DFT results

With LDA, we obtain for TiSi2O6 in C2, no. 5 (remark: doubtful) a direction-averaged hole mass mh (harmonic mean) of 3.012 m_e.

Calculations on SnBaSb2O8 in C2/m, no. 12 with r2SCAN (remark: doubtful) yield a direction-averaged hole mass mh (harmonic mean) of 2.470 m_e.